r2SCAN gives the interface between lutetium and beryllium telluride (001) a γ_int of -1.23 J m⁻².

r2SCAN predicts that Mo on CdS(10-10) has a γ_int of 0.86 J m⁻².